{"formula": "ordered RuGe0.5Si0.5", "sg": "P21/m", "xc": "MACE-MPA-0 (machine-learned potential)", "volume [Å³/atom]": 14}
{"formula": "Fe2CoNi", "sg": "P4/mmm", "case": "-2.25% [100] uniaxial strain", "xc": "r²SCAN+rVV10", "magnetic moment [μB/atom]": 2.0}
{"formula": "CaFeGeO4", "sg": "Pnma", "xc": "PBE+U", "formation energy [eV/atom]": -2.4}
{"formula": "SiC", "sg": "P-6m2", "xc": "PBE", "remark": "doubtful: it includes the strain energy of another functional's geometry", "energy relative to the P63mc structure [meV/atom]": 1305}